DFT results

At the PBEsol+DMFT level, VBaO₂H (P4/mmm, no. 123) shows a highest long-lived on-site d-electron moment in the paramagnetic (PM) phase of 1.924 μB, a largest instantaneous d-shell magnetic moment of 2.216 μB and a mass enhancement m*/m of 7.723. At the PBEsol+DMFT level, the tungsten molybdenum vanadium telluride W₂MoVTe₈ (P3m1, no. 156) shows a highest long-lived on-site d-electron moment in the paramagnetic (PM) phase of 0.790 μB, a largest instantaneous d-shell magnetic moment of 2.016 μB and a mass enhancement m*/m of 1.715. According to PBEsol+DMFT, intermetallic NiAl₃ (P6₃/mmc, no. 194) (on the lattice of IrAl3) has a highest long-lived on-site d-electron moment in the paramagnetic (PM) phase of 0.043 μB, a largest instantaneous d-shell magnetic moment of 0.980 μB and a mass enhancement m*/m of 1.077. At the PBEsol+DMFT level, VMnIrRh (Pmmm) (+3% biaxial strain in the (001) plane) shows a highest long-lived on-site d-electron moment in the paramagnetic (PM) phase of 1.978 μB, a largest instantaneous d-shell magnetic moment of 2.744 μB and a mass enhancement m*/m of 3.210. According to PBEsol+DMFT, the yttrium iron oxide Y₂FeO₄ (I4/mmm, no. 139) (at 2 GPa) has a highest long-lived on-site d-electron moment in the paramagnetic (PM) phase of 3.450 μB and a largest instantaneous d-shell magnetic moment of 3.528 μB. At the PBEsol+DMFT level, the magnesium yttrium manganese sulfide Mg₂Y₂MnS₆ (C2/m, no. 12) (on the lattice of Mg2Sc2MnS6) shows a highest long-lived on-site d-electron moment in the paramagnetic (PM) phase of 4.732 μB and a largest instantaneous d-shell magnetic moment of 4.760 μB. At the PBEsol+DMFT level, Mn₂SbN (P6̄m2, no. 187) (remark: not the ground state) shows a highest long-lived on-site d-electron moment in the paramagnetic (PM) phase of 3.938 μB and a largest instantaneous d-shell magnetic moment of 4.055 μB. According to PBEsol+DMFT, the calcium ruthenium oxide Ca₄RuO₆ (R3̄c, no. 167) (-2.4% uniaxial strain along [0001]) has a highest long-lived on-site d-electron moment in the paramagnetic (PM) phase of 1.671 μB and a largest instantaneous d-shell magnetic moment of 2.038 μB. According to PBEsol+DMFT, the tungsten niobium telluride WNbTe₄ (Cmm2, no. 35) has a highest long-lived on-site d-electron moment in the paramagnetic (PM) phase of 0.166 μB, a largest instantaneous d-shell magnetic moment of 1.743 μB and a mass enhancement m*/m of 1.059. According to PBEsol+DMFT, the vanadium chromium gallium carbide VCrGaC (P6₃mc, no. 186) has a highest long-lived on-site d-electron moment in the paramagnetic (PM) phase of 0.329 μB, a largest instantaneous d-shell magnetic moment of 1.955 μB and a mass enhancement m*/m of 1.272. According to PBEsol+DMFT, intermetallic VAu (R3̄m, no. 166) has a highest long-lived on-site d-electron moment in the paramagnetic (PM) phase of 0.963 μB, a largest instantaneous d-shell magnetic moment of 2.253 μB and a mass enhancement m*/m of 1.863. According to PBEsol+DMFT, Ti2GaN (P63/mmc) (+2.25% uniaxial strain along [0001]) has a highest long-lived on-site d-electron moment in the paramagnetic (PM) phase of 0.073 μB, a largest instantaneous d-shell magnetic moment of 1.549 μB and a mass enhancement m*/m of 1.171. At the PBEsol+DMFT level, intermetallic Cr₂Ir₃Pt₃ (Fmmm, no. 69) (on the lattice of Cr2Co3Ir3) shows a highest long-lived on-site d-electron moment in the paramagnetic (PM) phase of 1.501 μB, a largest instantaneous d-shell magnetic moment of 2.458 μB and a mass enhancement m*/m of 2.193. At the PBEsol+DMFT level, intermetallic V₂Pt₃ (Immm, no. 71) (at 6 GPa) shows a highest long-lived on-site d-electron moment in the paramagnetic (PM) phase of 0.364 μB, a largest instantaneous d-shell magnetic moment of 1.931 μB and a mass enhancement m*/m of 1.326. According to PBEsol+DMFT, MoAlO2 (R-3m) has a highest long-lived on-site d-electron moment in the paramagnetic (PM) phase of 0.110 μB, a largest instantaneous d-shell magnetic moment of 1.622 μB and a mass enhancement m*/m of 1.133. According to PBEsol+DMFT, intermetallic Rh₂Co (C2/m, no. 12) (+1.5% uniaxial strain along [010]) has a highest long-lived on-site d-electron moment in the paramagnetic (PM) phase of 0.986 μB, a largest instantaneous d-shell magnetic moment of 1.740 μB and a mass enhancement m*/m of 1.930. According to PBEsol+DMFT, the barium molybdenum selenide BaMoSe₃ (Pm3̄m, no. 221) has a highest long-lived on-site d-electron moment in the paramagnetic (PM) phase of 0.802 μB, a largest instantaneous d-shell magnetic moment of 1.994 μB and a mass enhancement m*/m of 1.552. According to PBEsol+DMFT, ordered Hf₀.₅Ti₀.₅Br₃ (P3̄1m, no. 162) (+1.5% biaxial strain in the (11-20) plane) has a highest long-lived on-site d-electron moment in the paramagnetic (PM) phase of 1.669 μB and a largest instantaneous d-shell magnetic moment of 1.967 μB. According to PBEsol+DMFT, Fe3B2 (P4/mbm) has a highest long-lived on-site d-electron moment in the paramagnetic (PM) phase of 1.122 μB, a largest instantaneous d-shell magnetic moment of 2.030 μB and a mass enhancement m*/m of 2.725. According to PBEsol+DMFT, Ir4Fe (C2/m) (at 8 GPa) has a highest long-lived on-site d-electron moment in the paramagnetic (PM) phase of 1.517 μB, a largest instantaneous d-shell magnetic moment of 2.292 μB and a mass enhancement m*/m of 1.969. According to PBEsol+DMFT, intermetallic FeCo₄Sn₅ (P4/mmm, no. 123) has a highest long-lived on-site d-electron moment in the paramagnetic (PM) phase of 0.846 μB, a largest instantaneous d-shell magnetic moment of 1.841 μB and a mass enhancement m*/m of 1.772. According to PBEsol+DMFT, the sodium manganese tin selenide Na₂MnSnSe₄ (I4̄, no. 82) (-1.2% uniaxial strain along [001]) has a highest long-lived on-site d-electron moment in the paramagnetic (PM) phase of 4.739 μB and a largest instantaneous d-shell magnetic moment of 4.766 μB. According to PBEsol+DMFT, Mo3Co3Cu (R3m) (at 16 GPa) has a highest long-lived on-site d-electron moment in the paramagnetic (PM) phase of 0.359 μB, a largest instantaneous d-shell magnetic moment of 1.742 μB and a mass enhancement m*/m of 1.472. According to PBEsol+DMFT, the indium chromium gallium fluoride InCrGaF₆ (C2, no. 5) has a highest long-lived on-site d-electron moment in the paramagnetic (PM) phase of 3.941 μB and a largest instantaneous d-shell magnetic moment of 3.965 μB.